- Al₂BeMnO₆ [Pna2₁]: DFT-HSE06 modulus of elasticity (HSE06) 385 GPa, modulus of rigidity from HSE06 156 GPa, bulk modulus calculated with the HSE06 hybrid functional 238 GPa, ratio of Young's modulus to density 91.3 GPa cm³/g
- MoO₄Sn [P2₁3], no spin: r2SCAN+U+rVV10 E_form -1.78 eV atom⁻¹
- CaMg₄P₆Zn₄ [P-3m1]: DFT-r2SCAN ρ 3.51 g/cm^3, energy above the lowest-energy combination of other phases 8 meV atom⁻¹, cohesive energy Ec 3.06 eV atom⁻¹
- Ir₃Mn₅Pd₄ [P4/mmm]: DFT-r2SCAN incompressibility 177 GPa
- Ni6PdPt [Fm-3m]: DFT-r2SCAN mean atomic volume 11.8 Å3/atom
- FeGe₂ [Cmce]: DFT-r2SCAN mean atomic volume 15.3 Å3/atom
- Rh2Pd3Bi4 [P21/m]: r2SCAN+rVV10 ρ 12.38 g/cm^3, energy above the lowest-energy combination of other phases 26 meV atom⁻¹, cohesive energy Ec 4.13 eV atom⁻¹, DOS at EF 0.54 per eV per atom
- ZnNbF6 [P42nm]: DFT-r2SCAN calculated smallest direct band-gap energy Eg,dir 0.88 eV